Calculated properties

1. rhombohedral BeCd₃SeTe₃ (R3m): HSE06 calculated lowest direct band-gap energy E_dir 1.364 eV, harmonic average of the effective mass of holes over crystal directions 0.264 m_0
2. rhombohedral MgLa₂HfO₆ (R3̄): LDA calculated lowest direct band-gap energy E_dir 4.422 eV
3. trigonal MgCd₂Zn₃O₆ (P3m1): DSH calculated lowest direct band-gap energy E_dir 2.284 eV
4. tetragonal Cs₂HfBr₅I (I4mm), +2% strain applied along the [110] axis: r2SCANh calculated lowest direct band-gap energy E_dir 3.764 eV